Simulation summary

We ran WC on Pb₃HfNb₂O₉ (Cmmm, no. 65) (-3% equibiaxial strain in (001), other strain components zero) and found that its density of states within about 0.4 eV of the Fermi level is 0.289 states/eV per atom, its energy relative to the unstrained cell is 39.02 meV/atom and its mean in-plane stress, positive in tension is -16.85 GPa.